{"compound": "a-HfO2 (6.7 OH/nm²)", "system": "reaction [C4H9S]* + ZnEt2 → Et* + [C4H9S]ZnEt (ZnEt2 = diethylzinc) at a full inhibitor layer of butanethiol (bound by BuSH + OH* → C4H9S* + H2O; 3.3 per nm²), 1.19 nm² cell, gas at 10 Pa", "method": "transition-state theory on HSE06-D3(BJ)//r²SCAN+rVV10", "remark": "not checked against measurements; from a constrained structure, not a true saddle; in the adsorbed product the ligand only bridges to the surface; one patch of a glass that a learned potential made; the constraint may raise the top; with estimated vibrations", "lg(r_net / s⁻¹) per site, competing pathways excluded, T = 150 °C": -6.4, "lg(r_net / s⁻¹) per site, competing pathways excluded, T = 250 °C": -4.3, "lg(r_net / s⁻¹) per site, competing pathways excluded, T = 350 °C": -2.8}
{"compound": "Co(0001) with 1 ML of H in fcc hollow sites", "system": "reaction MoCl5 → MoCl4* + Cl*, 0.84 nm² cell, gas at 10 Pa", "method": "transition-state theory on rev-vdW-DF2//r²SCAN+rVV10", "remark": "this method missed its lab check on sticking probabilities; a product has no bond to the surface, and might desorb; a structure isn't fully relaxed; another reaction may be faster; the adsorbed molecule has a nearly broken bond; the product can fall back, so it assumes a further step that takes 1 s; the saddle may be that of another motion", "lg(r_net / s⁻¹) per site, competing pathways excluded, T = 150 °C": -14.5, "lg(r_net / s⁻¹) per site, competing pathways excluded, T = 250 °C": -14.0, "lg(r_net / s⁻¹) per site, competing pathways excluded, T = 350 °C": -13.6, "lg(r_net / s⁻¹) per site, competing pathways excluded, T = 450 °C": -13.3}
{"compound": "clean (111) facet of Cu", "system": "reaction HfCp(NMe2)3 → C11H22HfN3* + H* (by C-H scission; HfCp(NMe2)3 = (cyclopentadienyl)tris(dimethylamido)hafnium) at a full inhibitor layer of octylphosphonic acid (bound by OctPO3H2 → PC8H18O3* + ½ H2; 5.4 per nm²), less one molecule per cell,, 1.48 nm² cell, gas at 10 Pa", "method": "transition-state theory on r²SCAN+rVV10", "remark": "not checked against measurements; a surface atom is drawn up, over an unknown barrier; from a constrained structure, not a true saddle; its electronic state is in doubt; the final products' energy is unknown; the reference layer relaxed to a lower form; with estimated vibrations", "lg(r_net / s⁻¹) per site, competing pathways excluded, T = 150 °C": -55.9, "lg(r_net / s⁻¹) per site, competing pathways excluded, T = 250 °C": -45.7, "lg(r_net / s⁻¹) per site, competing pathways excluded, T = 350 °C": -38.8}
{"compound": "amorphous SiO2 with 4.1 OH per nm²", "system": "reaction OH* + Si(nBu)(OH)3 → C4H11O3Si* + H2O (Si(nBu)(OH)3 = butyltrihydroxysilane), 1.45 nm² cell, gas at 10 Pa", "method": "transition-state theory on r²SCAN+rVV10", "remark": "this method missed its lab check on sticking probabilities; a higher saddle may lie on the way; one patch of a glass that a learned potential made; the adsorbed and transition states count from slightly different forms of the surface; the reference surface relaxed to a lower form; the slab has a lower form", "lg(r_net / s⁻¹) per site, competing pathways excluded, T = 150 °C": -3.1, "lg(r_net / s⁻¹) per site, competing pathways excluded, T = 250 °C": -3.3, "lg(r_net / s⁻¹) per site, competing pathways excluded, T = 350 °C": -3.4, "lg(r_net / s⁻¹) per site, competing pathways excluded, T = 450 °C": -3.6}
{"compound": "amorphous Al2O3 with 7.2 OH per nm²", "system": "reaction O-H* + MoO2(acac)2 → O-MoO2(acac)* + Hacac (MoO2(acac)2 = bis(acetylacetonato)dioxomolybdenum) at a full inhibitor layer of acetylacetone (enol) (bound by Hacac + OH* → C5H7O2* + H2O; 3.6 per nm²), less one molecule per cell,, 1.11 nm² cell, gas at 10 Pa", "method": "transition-state theory on r²SCAN+rVV10", "remark": "not checked against measurements; crowded by its periodic images; from a constrained structure, not a true saddle; one patch of a glass that a learned potential made; the inhibitors move aside, over an unknown barrier; the slab has a lower form; the top may be a constrained point on the way into the layer; with estimated vibrations", "lg(r_net / s⁻¹) per site, competing pathways excluded, T = 150 °C": -5.3, "lg(r_net / s⁻¹) per site, competing pathways excluded, T = 250 °C": -5.2, "lg(r_net / s⁻¹) per site, competing pathways excluded, T = 350 °C": -5.1}
{"compound": "hydrogen-terminated 4H-SiC(0001) surface with one H bonded to each topmost Si", "system": "reaction Mo(PhEt)2 → Mo(PhEt)* + PhEt (Mo(PhEt)2 = bis(ethylbenzene)molybdenum), 0.98 nm² cell, gas at 10 Pa", "method": "transition-state theory on HSE06-D3(BJ)//r²SCAN+rVV10", "remark": "r2SCAN+rVV10 missed its lab check on sticking probabilities; a lower path may exist; a structure isn't fully relaxed; crowded by its periodic images; on the hexagonally stacked one of this polytype's two terraces", "lg(r_net / s⁻¹) per site, competing pathways excluded, T = 150 °C": -16.1, "lg(r_net / s⁻¹) per site, competing pathways excluded, T = 250 °C": -13.2, "lg(r_net / s⁻¹) per site, competing pathways excluded, T = 350 °C": -11.2, "lg(r_net / s⁻¹) per site, competing pathways excluded, T = 450 °C": -9.7}
{"compound": "clean TiN (100) facet", "system": "reaction Ru(tmm)(CO)3 → Ru(tmm)(CO)2* + CO* (Ru(tmm)(CO)3 = tricarbonyl(trimethylenemethane)ruthenium) at a full inhibitor layer of octylphosphonic acid (bound by OctPO3H2 → PC8H18O3* + ½ H2; 5.0 per nm²), less one molecule per cell,, 1.78 nm² cell, gas at 10 Pa", "method": "transition-state theory on optB88-vdW//r²SCAN+rVV10", "remark": "not checked against measurements; from a constrained structure, not a true saddle; its electronic state is in doubt; the final products' energy is unknown; with estimated vibrations", "lg(r_net / s⁻¹) per site, competing pathways excluded, T = 150 °C": -36.6, "lg(r_net / s⁻¹) per site, competing pathways excluded, T = 250 °C": -30.0, "lg(r_net / s⁻¹) per site, competing pathways excluded, T = 350 °C": -25.6}
{"compound": "uncovered cubic TaN(100) in a distorted form", "system": "reaction [C2H3O2]* + HfCl4 → Cl* + [C2H3O2]HfCl3* at a full inhibitor layer of acetic acid (bound by AcOH → C2H3O2* + ½ H2; 5.2 per nm²), 1.54 nm² cell, gas at 10 Pa", "method": "transition-state theory on optB88-vdW//r²SCAN+rVV10", "remark": "not checked against measurements; in the adsorbed product the ligand only bridges to the surface; its electronic state is in doubt; the ideal slab's distortion is peculiar to this cell; the product can fall back, so it assumes a further step that takes 1 s; with estimated vibrations", "lg(r_net / s⁻¹) per site, competing pathways excluded, T = 150 °C": -7.6, "lg(r_net / s⁻¹) per site, competing pathways excluded, T = 250 °C": -6.6, "lg(r_net / s⁻¹) per site, competing pathways excluded, T = 350 °C": -7.4}
{"compound": "clean (110) facet of W", "system": "reaction Mo(cht)(CO)3 → Mo(cht)(CO)2* + CO* (Mo(cht)(CO)3 = tricarbonyl(cycloheptatriene)molybdenum) at a full inhibitor layer of butanal (bound by butanal → C4H7O* + ½ H2; 4.0 per nm²), less one molecule per cell,, 1.48 nm² cell, gas at 10 Pa", "method": "transition-state theory on optB88-vdW//r²SCAN+rVV10", "remark": "not checked against measurements; a higher saddle may lie on the way; a spectator ligand has slipped on or left its metal; from a constrained structure, not a true saddle; the inhibitors move aside, over an unknown barrier; the product can fall back, so it assumes a further step that takes 1 s; with estimated vibrations", "lg(r_net / s⁻¹) per site, competing pathways excluded, T = 150 °C": -0.5, "lg(r_net / s⁻¹) per site, competing pathways excluded, T = 250 °C": -0.5, "lg(r_net / s⁻¹) per site, competing pathways excluded, T = 350 °C": -0.5}
{"compound": "Si(100)-(2×1) with two H per dimer, one on each dimer atom", "system": "reaction Hf(MeCp)2Me(OMe) → Hf(MeCp)2(OMe)* + Me* (opening one of the surface's Si-Si bonds; Hf(MeCp)2Me(OMe) = methoxo(methyl)bis(methylcyclopentadienyl)hafnium), 1.18 nm² cell, gas at 10 Pa", "method": "transition-state theory on ωB97M-V//r²SCAN+rVV10", "remark": "r2SCAN+rVV10 missed its lab check on sticking probabilities; from a constrained structure, not a true saddle; the product can fall back, so it assumes a further step that takes 1 s; with estimated vibrations", "lg(r_net / s⁻¹) per site, competing pathways excluded, T = 150 °C": -12.6, "lg(r_net / s⁻¹) per site, competing pathways excluded, T = 250 °C": -10.9, "lg(r_net / s⁻¹) per site, competing pathways excluded, T = 350 °C": -10.1, "lg(r_net / s⁻¹) per site, competing pathways excluded, T = 450 °C": -10.9}
{"compound": "a-Ta2O5 (4.7 OH/nm²)", "system": "reaction O-H* + Ru(EtCp)(dmpd) → O-Ru(EtCp)* + Hdmpd (Ru(EtCp)(dmpd) = (2,4-dimethylpentadienyl)(ethylcyclopentadienyl)ruthenium), 1.27 nm² cell, gas at 10 Pa", "method": "transition-state theory on ωB97M-V//r²SCAN+rVV10", "remark": "r2SCAN+rVV10 missed its lab check on sticking probabilities; a lower path may exist; one patch of a glass that a learned potential made; the product can fall back, so it assumes a further step that takes 1 s; the saddle may be that of another motion; the slab has a lower form", "lg(r_net / s⁻¹) per site, competing pathways excluded, T = 250 °C": -3.1, "lg(r_net / s⁻¹) per site, competing pathways excluded, T = 350 °C": -1.7, "lg(r_net / s⁻¹) per site, competing pathways excluded, T = 450 °C": -0.7}
{"compound": "bare C54-TiSi2(001)", "system": "reaction Hf(NMe2)4 → C8H23HfN4* + H* (by C-H scission; Hf(NMe2)4 = tetrakis(dimethylamido)hafnium) at a full inhibitor layer of acetic acid (bound by AcOH → C2H3O2* + H*; 3.2 per nm²), less one molecule per cell,, 1.57 nm² cell, gas at 10 Pa", "method": "transition-state theory on r²SCAN+rVV10", "remark": "not checked against measurements; assumes that the H is carried off; the slab has a lower form; with estimated vibrations", "lg(r_net / s⁻¹) per site, competing pathways excluded, T = 150 °C": -5.9, "lg(r_net / s⁻¹) per site, competing pathways excluded, T = 250 °C": -2.3, "lg(r_net / s⁻¹) per site, competing pathways excluded, T = 350 °C": -1.6}
{"compound": "hydroxylated hexagonal La2O3(0001) (10.0 OH/nm²)", "system": "reaction O-H* + Hf(NMe2)4 → O-Hf(NMe2)3* + HNMe2 (Hf(NMe2)4 = tetrakis(dimethylamido)hafnium) at a full inhibitor layer of butanethiol (bound by BuSH + OH* → C4H9S* + H2O; 5.8 per nm²), 1.20 nm² cell, gas at 10 Pa", "method": "transition-state theory on r²SCAN+rVV10", "remark": "not checked against measurements; from a constrained structure, not a true saddle; the final products' energy is unknown; the slab has a lower form; the surface has many forms, and lower ones may exist; with estimated vibrations", "lg(r_net / s⁻¹) per site, competing pathways excluded, T = 150 °C": -128.8, "lg(r_net / s⁻¹) per site, competing pathways excluded, T = 250 °C": -105.7, "lg(r_net / s⁻¹) per site, competing pathways excluded, T = 350 °C": -90.1}
{"compound": "clean (111) facet of Rh", "system": "reaction [C6H6N]* + Ru(tmm)(CO)3 → [C6H6N]Ru(tmm)(CO)2* + CO (Ru(tmm)(CO)3 = tricarbonyl(trimethylenemethane)ruthenium) at a full inhibitor layer of aniline (bound by aniline → C6H6N* + ½ H2; 3.0 per nm²), less one molecule per cell,, 0.99 nm² cell, gas at 10 Pa", "method": "transition-state theory on optB88-vdW//r²SCAN+rVV10", "remark": "not checked against measurements; from a constrained structure, not a true saddle; its electronic state is in doubt; r2SCAN+rVV10's magnetism here may be an artefact; the product can fall back, so it assumes a further step that takes 1 s; with estimated vibrations", "lg(r_net / s⁻¹) per site, competing pathways excluded, T = 150 °C": 3.0, "lg(r_net / s⁻¹) per site, competing pathways excluded, T = 250 °C": 0.5, "lg(r_net / s⁻¹) per site, competing pathways excluded, T = 350 °C": -0.5}
{"compound": "bare Ge(100) slab with buckled Ge–Ge dimers in p(2×2) periodicity", "system": "reaction Si3H8 → Si2H5* + SiH3*, 1.28 nm² cell, gas at 10 Pa", "method": "transition-state theory on rev-vdW-DF2//r²SCAN+rVV10", "remark": "this method missed its lab check on sticking probabilities; a lower path may exist; with estimated vibrations", "lg(r_net / s⁻¹) per site, competing pathways excluded, T = 150 °C": -4.4, "lg(r_net / s⁻¹) per site, competing pathways excluded, T = 250 °C": -3.8, "lg(r_net / s⁻¹) per site, competing pathways excluded, T = 350 °C": -3.3, "lg(r_net / s⁻¹) per site, competing pathways excluded, T = 450 °C": -2.9}
{"compound": "Mo(110) + (2×1)-O(3-fold hollow) at θ = 1/2", "system": "reaction Ru(dmbd)(CO)3 → C9H9O3Ru* + H* (by C-H scission, on the surface's metal atoms; Ru(dmbd)(CO)3 = tricarbonyl(2,3-dimethylbutadiene)ruthenium), 1.12 nm² cell, gas at 10 Pa", "method": "transition-state theory on optB88-vdW//r²SCAN+rVV10", "remark": "r2SCAN+rVV10 missed its lab check on sticking probabilities; assumes that the H is carried off; includes a rearrangement of the surface", "lg(r_net / s⁻¹) per site, competing pathways excluded, T = 150 °C": -6.2, "lg(r_net / s⁻¹) per site, competing pathways excluded, T = 250 °C": -2.5, "lg(r_net / s⁻¹) per site, competing pathways excluded, T = 350 °C": -1.5, "lg(r_net / s⁻¹) per site, competing pathways excluded, T = 450 °C": -1.7}